Q: What does HSE06 give for ordered Ca0.5Sr0.5TiO3 [Amm2, orthorhombic]?
A: The calculated minimum direct energy gap is 4.004 eV.

Q: What does PBEsol give for KLaZr2O6 [I-42m] (at 4.5 GPa)?
A: The calculated bandgap energy is 3.85 eV.

Task: estimate the r²SCAN result for barium hydride chloride (BaHCl) [P6_3/mmc, hexagonal] (remark: without LO-TO splitting).
Answer: highest-frequency Γ mode without LO–TO splitting 913 1/cm

Task: estimate the PBEsol result for Ca2TiVO6 [P4/mmm, tetragonal] (1.5 GPa) (remark: doubtful).
Answer: magnetic moment 0.05 μB per atom